With HSE, we obtain for tetragonal Cs2MgI2Cl2 (I4/mmm) a formation energy referenced to the I4/mmm phases of Cs2MgCl4 and Cs2MgI4 of -5.792 meV/atom.